Simulation summary

| Crystal | Space group | System | Method | Remark | Result |
|---|---|---|---|---|---|
| Cu5Ag4Ti | P3m1 | cell parameters taken from CoAg4Cu5 | MS-PBEl | - | density of states within about 0.2 eV of the Fermi level 0.399 states/eV per atom |
| Pt3S3Se2Te | P3m1 | - | optPBE-vdW | - | density of states within about 0.2 eV of the Fermi level 0.575 states/eV per atom |
| Rh5Au | P4/mmm | - | DFT-PBEsol | - | density of states within about 0.2 eV of the Fermi level 1.356 states/eV per atom |
| Hg2CuTi-type CoMn2Ge | - | - | PBEsol+SOC | doubtful | density of states within about 0.2 eV of the Fermi level 0.834 states/eV per atom; largest spin moment on one atom 2.650 μB; largest orbital moment on one atom, in size 0.027 μB |
| Ti3MoRu3Co | P4mm | - | DFT-HSE06 | - | density of states within about 0.2 eV of the Fermi level 0.275 states/eV per atom; spin polarisation near the Fermi level 9.33 %; largest spin moment on one atom 1.930 μB |
| Hf2NbIn | Cmcm | - | DFT-HSE06 | - | density of states within about 0.2 eV of the Fermi level 0.674 states/eV per atom |
| ReSTe | P63mc | - | DFT (LDA) | - | density of states within about 0.2 eV of the Fermi level 0.784 states/eV per atom |
| BiSc2Se | R3m | - | DFT-PBEsol | - | density of states within about 0.2 eV of the Fermi level 0.707 states/eV per atom; mean Fermi velocity 3.226 10⁵ m/s |
| Al2Ir | Fm-3m | -1% strain applied along the [111] axis | DFT-HSE06 | - | density of states within about 0.2 eV of the Fermi level 0.355 states/eV per atom; mean Fermi velocity 10.13 10⁵ m/s |
| ReMoTiSe6 | Cm | (010) plane strained biaxially by -2.4% | optB88-vdW | - | density of states within about 0.2 eV of the Fermi level 0.236 states/eV per atom |
| NiAs-type ScTe | - | (10-10) plane strained biaxially by -1% | DFT-PBEsol | - | density of states within about 0.2 eV of the Fermi level 0.777 states/eV per atom; energy relative to the unstrained cell 2.044 meV/atom; mean in-plane stress, positive in tension -1.256 GPa |
| Al6W2Ti | C222 | pressurized to 3 GPa | SOGGA | - | density of states within about 0.2 eV of the Fermi level 0.775 states/eV per atom |
| In2ZnLi | R-3m | - | DFT-PBEsol | - | density of states within about 0.2 eV of the Fermi level 0.372 states/eV per atom; shear modulus (Hill average) 12.08 GPa; Young's modulus (Hill average) 33.06 GPa; elastic constant C11 56.36 GPa; elastic constant C12 45.72 GPa; elastic constant C13 19.92 GPa |
| Ga2LiSc2 | P4/mbm | - | DFT-PBEsol | - | density of states within about 0.2 eV of the Fermi level 0.753 states/eV per atom |
| Ag8Pd | P-3m1 | - | DFT-PBEsol | - | density of states within about 0.2 eV of the Fermi level 0.294 states/eV per atom |
| In5CuNi2 | Imm2 | pressurized to 4 GPa | WC | - | density of states within about 0.2 eV of the Fermi level 0.432 states/eV per atom |
| CS2 | P63/mmc | pressurized to 1.5 GPa | PBEsol+D3(BJ) | - | density of states within about 0.2 eV of the Fermi level 0.611 states/eV per atom |
| Ag3Pt2Sc2Hf | Amm2 | pressurized to 5 GPa | r²SCAN+SOC | - | density of states within about 0.2 eV of the Fermi level 0.514 states/eV per atom |
| Ni3Fe4Pt | C2 | +3% strain applied along the [100] axis | DFT-PBEsol | - | density of states within about 0.2 eV of the Fermi level 0.973 states/eV per atom; spin polarisation near the Fermi level -55.35 %; largest spin moment on one atom 2.700 μB; energy relative to the unstrained cell 7.822 meV/atom; uniaxial stress, positive in tension 6.719 GPa |
| LaNiRuGe2 | I-4m2 | - | PBEsol+U | - | density of states within about 0.2 eV of the Fermi level 0.574 states/eV per atom |
| W2N3Br3 | Pm | - | rVV10 | - | density of states within about 0.2 eV of the Fermi level 0.389 states/eV per atom |
| TiCuNS | R-3m | pressurized to 4 GPa | DFT-r2SCAN | - | density of states within about 0.2 eV of the Fermi level 0.110 states/eV per atom |
| Sn3U | Pm-3m | - | DFT-PBEsol | not the ground state | density of states within about 0.2 eV of the Fermi level 1.915 states/eV per atom; mean Fermi velocity 1.885 10⁵ m/s; shear modulus (Hill average) 40.87 GPa; Young's modulus (Hill average) 105.2 GPa; elastic constant C11 115.3 GPa; elastic constant C12 65.88 GPa |
| IrK4S4 | C2/m | - | DFT-r2SCAN | not the ground state | density of states within about 0.2 eV of the Fermi level 0.205 states/eV per atom; spin polarisation near the Fermi level -99.72 %; shear modulus (Hill average) 10.83 GPa; Young's modulus (Hill average) 27.94 GPa; largest spin moment on one atom 1.379 μB; Poisson's ratio (Hill average) 0.290 |
| ZrBaP2 | R-3m | - | DFT-PBEsol | - | density of states within about 0.2 eV of the Fermi level 0.200 states/eV per atom; mean Fermi velocity 5.384 10⁵ m/s; shear modulus (Hill average) 44.64 GPa; Young's modulus (Hill average) 112.1 GPa; elastic constant C11 123.5 GPa; elastic constant C12 36.82 GPa |
| PtFeMnTi | Pmmm | +2.4% strain applied along the [001] axis | DFT (LDA) | - | density of states within about 0.2 eV of the Fermi level 0.858 states/eV per atom; mean Fermi velocity 2.656 10⁵ m/s; spin polarisation near the Fermi level -5.56 %; largest spin moment on one atom 2.808 μB |
| Ni2PtAl5 | I4/mmm | cell parameters taken from Fe5PtNi2 | HSEsol | - | density of states within about 0.2 eV of the Fermi level 0.141 states/eV per atom |
| TaPtS4 | P2/m | at 0.5 GPa | rVV10 | - | density of states within about 0.2 eV of the Fermi level 0.576 states/eV per atom |
| Mo2Ti2C3N | R-3m | cell parameters taken from Ti2Cr2C3N | vdW-DF2 | - | density of states within about 0.2 eV of the Fermi level 0.326 states/eV per atom |
| Al3NAs2 | P-3m1 | - | OFR2 | - | density of states within about 0.2 eV of the Fermi level 0.256 states/eV per atom |
| MnYSb2 | P4/nmm | - | DFT-HSE06 | - | density of states within about 0.2 eV of the Fermi level 0.373 states/eV per atom; spin polarisation near the Fermi level 5.18 %; largest spin moment on one atom 4.135 μB |
| VZr2Sb | P4/mmm | cell parameters taken from Zr2NbSb | DFT-r2SCAN | - | density of states within about 0.2 eV of the Fermi level 0.749 states/eV per atom; mean Fermi velocity 3.228 10⁵ m/s |